Computed values

SnGeSi10 (Pm) by MACE-MPA-0 (machine-learned potential) -> B0 80 GPa
monoclinic ordered InSe0.25S0.75 (Pm, no. 6) by PET-MAD-S 1.6+D3(BJ) (machine-learned potential) -> B0 34 GPa
orthorhombic ordered CdS0.75Te0.25 (Pmm2, no. 25) by Stillinger-Weber (force field) -> B0 56 GPa
Ga4AlP3As2 (Imm2) by GFN1-xTB (tight binding) -> B0 65 GPa
CdHgZnTe3 (Imm2) by PBEsol -> B0 44 GPa
monoclinic ZnZrO3 (C2/m, no. 12) by MACE-MPA-0+D3(BJ) (machine-learned potential) -> B0 129 GPa
orthorhombic ordered HgSe0.4Te0.6 (Imm2, no. 44) by PET-OMat-S (machine-learned potential) -> B0 37 GPa
orthorhombic ordered Mg0.75Zn0.25F2 (Immm, no. 71) by SevenNet-l3i5 (machine-learned potential) -> B0 91 GPa
ScBiAlGaO6 (R3) by MACE-MPA-0 (machine-learned potential) -> B0 140 GPa
monoclinic Sn2PbGe3Si4 (Pm, no. 6) by PET-MAD-S 1.6 (machine-learned potential) -> B0 60 GPa
hexagonal CoAg (P-6m2, no. 187) by RPBE -> B0 111 GPa
orthorhombic Co2MnWP2 (Pmn2_1, no. 31) by MACE-MPA-0 (machine-learned potential) -> B0 171 GPa
rhombohedral Mo2WC3 (R32, no. 155) by PET-MAD-S 1.6 (machine-learned potential) -> B0 285 GPa
tetragonal Fe6AlAsN2 (I-42m, no. 121) by PET-OMat-S (machine-learned potential) -> B0 132 GPa
rhombohedral ordered NaTa0.5Nb0.5O3 (R3, no. 146) by PBE -> B0 112 GPa
hexagonal FePd (P6_3/mmc, no. 194) by SevenNet-0 (machine-learned potential) -> B0 130 GPa
monoclinic InGa2Al3P5N (Cm, no. 8) by PET-MAD-S 1.6 (machine-learned potential) -> B0 86 GPa
rhombohedral ordered Na0.5Li0.5Ta0.5Nb0.5O3 (R3, no. 146) by SevenNet-0 (machine-learned potential) -> B0 69 GPa
ScGaGeSiO7 (P1) by r2SCAN -> B0 157 GPa
cubic ordered Sr0.5Ca0.5Cd (Fm-3m, no. 225) by MACE-MPA-0 (machine-learned potential) -> B0 26 GPa
tetragonal CsPbBrCl2 (P4/mmm, no. 123) by LDA -> B0 28 GPa
Cs4TlIn3I8 (P-3m1) by PET-OMAD-S (machine-learned potential) -> B0 13 GPa
rhombohedral GaScO3 (R32, no. 155) by MACE-MPA-0 (machine-learned potential) -> B0 177 GPa
trigonal TaMoN2 (P-3m1, no. 164) by PET-OMat-S (machine-learned potential) -> B0 341 GPa
monoclinic MnFe6 (C2/m, no. 12) by MACE-MPA-0 (machine-learned potential) -> B0 71 GPa
orthorhombic LaTiSi2 (Pmn2_1, no. 31) by PET-MAD-S 1.6 (machine-learned potential) -> B0 88 GPa
hexagonal Pt6Si2Ge (P-6, no. 174) by PET-OMAD-S (machine-learned potential) -> B0 217 GPa
HfZrNbN3 (I4mm) by PET-OMat-S (machine-learned potential) -> B0 262 GPa
L12 PdAu3 by PBEsol -> B0 168 GPa
rhombohedral Ga2LuAlO6 (R3, no. 146) by PBEsol -> B0 197 GPa
orthorhombic ordered Na2AuSb0.5As0.5 (Amm2, no. 38) by PBE -> B0 27 GPa
monoclinic ordered SnPb3Se2.5Te0.5S (Pm, no. 6) by PET-OMat-S (machine-learned potential) -> B0 31 GPa